Simulation summary

Within r2SCAN+rVV10, a Si dangling bond (backed by one Ge, one O and one Si) near the interface of HfO2/SiO2 on Si0.75Ge0.25(001) strained to Si (0.6 Å into the Si0.75Ge0.25 from interface 1, the upper (001) face of Si0.75Ge0.25 against SiO2, total charge 0, reaction: Si-H + H2O → Si-OH + H2) (remark: one path at one site in one model; the products have a lower arrangement; not checked against measurements) is found to have an energy of the final state relative to the neutral passivated site alone and H2O in the gas of -0.02 eV.